{"formula": "Ge10Si5C", "sg": "Pm, no. 6", "case": "neutral Ge vacancy (V_Ge) (site 6 of 10), 64-atom cell", "xc": "DFT-r2SCAN", "mean outward shift of the defect site's first shell of neighbours [Å]": -0.357, "largest shift of a host atom [Å]": 0.502}